DFT results

## ZnCdO₂ [P4̄m2], +1.5% shear, axes [110] and [001]
WC results
remark: doubtful: so small a gap may close between the k-points
calculated band gap: 0.02 eV

## ScAuF₄ [R3̄m]
DFT (PBE) results
remark: without LO-TO splitting
top zone-centre optical mode: 444 cm^-1

## wurtzite magnesium telluride
PET-MAD-S 1.6+D3(BJ) (machine-learned potential) results
stiffness matrix element C44: 10.55 GPa
Poisson's ratio νH in the Hill approximation: 0.345
speed of sound (longitudinal, polycrystalline): 3.712 km s⁻¹
polycrystalline transverse sound velocity: 1.805 km s⁻¹
Debye temperature from elastic constants: 187.9 K

## SnPbSr [P6₃/mmc], same cell size and shape as SrGaSn
DFT (PBEsol) results
calculated band gap: 0.00 eV

## InBAs₂ [R3m]
r2SCAN+D4 results
atomic volume: 20.5 Å³/atom

## Ru₂GeSi [Fm3̄m]
r2SCAN meta-GGA results
remark: without LO-TO splitting
top zone-centre optical mode: 271 cm^-1

## In₂PSb [P3m1]
revTPSS results
atomic volume: 30.3 Å³/atom

## CoCu2Al [P2/m]
DFT (PBEsol) results
density of electronic states g(E) within roughly 0.2 eV on either side of the Fermi level: 0.574 states/eV per atom
avg. Fermi velocity vF: 3.757 10⁵ m/s